Compound & Space group & Functional & Result \\
\hline
HfNp$_2$Rb$_3$S$_6$ & C2/m & r2SCAN+rVV10 & density of states at the Fermi level with spin-orbit coupling 0.41 per eV per atom \\
ThAgCsTe$_3$ & Cmcm & r2SCAN+rVV10 & main component V$_{zz}$ of the EFG tensor at Cs 2.93 ×10²¹ V/m²; quadrupole asymmetry parameter for cesium 0.32; size of the Cs NMR quadrupolar coupling C$_Q$ 0.243 MHz; Cs NQR frequency ν$_{NQR}$ (highest line) 0.051 MHz; main component V$_{zz}$ of the EFG tensor at Ag -1.37 ×10²¹ V/m²; quadrupole asymmetry parameter for silver 0.43 \\
Sm$_2$Se$_3$O$_9$ & P$\bar{1}$ & r²SCAN & mean atoms-in-molecules (AIM) basin volume for Sm 14.9 Å³; mean atoms-in-molecules (AIM) basin volume for Se 16.4 Å³; mean atoms-in-molecules (AIM) basin volume for O 14.8 Å³ \\
InCrF6 & R-3 & r2SCAN+U & per-atom electron population of the occupied F(2p) states 5.6; fluorine 2p band centre (filled states only, valence band top at zero) -3.51 eV \\
Zn$_4$LaCa$_3$ & P4/mmm & r²SCAN & volume 25.0 Å3/atom \\
La$_2$TeO$_5$ & P2$_1$/c & r²SCAN & mean atoms-in-molecules (AIM) basin volume for La 18.6 Å³; mean atoms-in-molecules (AIM) basin volume for Te 17.5 Å³; mean atoms-in-molecules (AIM) basin volume for O 14.7 Å³ \\
Zr$_2$ScCaN$_4$ & Imma & r²SCAN & ρλ product along the least favorable axis 19.9 ×10⁻¹⁶ Ω m² \\
V$_2$NaRbO$_6$ & C2/c & r²SCAN & m* of holes at 6° from the a-axis 9.2 m0; effective mass of holes at 6° to the ab-plane normal 34 m0 \\